DFT results

cubic FeCoNiGe (iron cobalt nickel germanide) (#216) was studied in r²SCAN, where its highest magnetic moment on any atom equals 3.05 Bohr magnetons, its net magnetization equals 0.00 T, its absolute spin polarisation at the Fermi level equals 0.0 % and its energy by which FM order is favored over the best competing order equals -10 meV per magnetic atom.
cubic Ra₂TiTcO₆ (radium titanium technetium oxide) (#225) was studied in r2SCAN+U, where its highest magnetic moment on any atom equals 1.62 Bohr magnetons, its net magnetization equals 0.00 T and its energy by which FM order is favored over the best competing order equals -83.1 meV per magnetic atom.
Within r2SCAN+U, layered perovskite VSr₂O₄ is found to have a highest magnetic moment on any atom of 0.77 Bohr magnetons, a net magnetization of 0.00 T and an energy by which FM order is favored over the best competing order of -11 meV per magnetic atom.
tetragonal BaFe₂S₄ (barium iron sulfide) (#97) was studied in r²SCAN, where its highest magnetic moment on any atom equals 3.30 Bohr magnetons and its net magnetization equals 0.00 T.